DFT results

DFT-PBEsol gives Ar diffusion along the Σ5 (210)[001] symmetric tilt grain boundary in fcc Rh (remark: the same calculation in r2SCAN missed its lab check) a diffusion barrier of the Ar_RhV_Rh pair along [001] of 2.32 eV, a diffusion barrier of the Ar_RhV_Rh pair along [12̄0] of 2.68 eV and a migration activation energy E_m of interstitial(cy) Ar parallel to [001] of 1.03 eV.